Formula  Space group  System  Theory  Remark  Substitution energy [eV]
InGa3TeSe3  P3m1, no. 156  antimony dopant on a selenium site (site 2 of 3), on 1 of 12 sublattice sites  LDA  doubtful: it includes the strain energy of another functional's geometry  1.9
magnesium oxide  I4/mmm, no. 139  phosphorus dopant on an oxygen site, doped at 1 in 27, biaxially strained by +0.8% in the (001) plane  LDA  doubtful: it includes the strain energy of another functional's geometry  10.2
Mo3VS8  Imm2  Sc substituting for Mo (site 2 of 2), 1 in 6  PBE+D3(BJ)  -  0.1
ordered WGe0.25Si1.75  Amm2, no. 38  arsenic dopant on a silicon site (site 3 of 5), on 1 of 14 sublattice sites  PBE  -  1.1
ordered In0.5Al0.5P  P-4m2, no. 115  gallium dopant on an aluminum site, on 1 of 8 sublattice sites  PBEsol+D3(BJ)  doubtful: it includes the strain energy of another functional's geometry  0.4
ScCu2InO4  P-3m1  Cd substituting for In, under -1% of biaxial strain in the (0001) plane, 1 in 4  SevenNet-0+D3(BJ) (machine-learned potential)  -  1.6
Ta4NbC5  R-3m  Cl substituting for C (site 2 of 3), 1 in 20  PBEsol  -  3.1
ordered Ge0.5Si2.5N4  I-4, no. 82  carbon dopant on a nitrogen site (next to 1 Ge and 2 Si), on 1 of 16 sublattice sites  SevenNet-l3i5 (machine-learned potential)  -  2.9